Formula, System, Method, Remark, "log₁₀ of the net reaction rate per surface site (s⁻¹) at 150 °C, side reactions ignored", "log₁₀ of the net reaction rate per surface site (s⁻¹) at 250 °C, side reactions ignored", "log₁₀ of the net reaction rate per surface site (s⁻¹) at 350 °C, side reactions ignored"
OH-terminated amorphous SiO2 (4.1 OH nm⁻²), "reaction [C2H2N3]* + HfCl4 → Cl* + [C2H2N3]HfCl3 at a full inhibitor layer of 1,2,4-triazole (bound by triazole + OH* → C2H2N3* + H2O; 3.4 per nm²), 1.45 nm² surface unit cell, gas-phase pressure of 10 Pa", transition-state theory on optB88-vdW//r2SCAN+rVV10, not checked against measurements; an unconfirmed saddle; one patch of a glass that a learned potential made; the slab has a lower form; with estimated vibrations, -7.4, -3.5, -2.2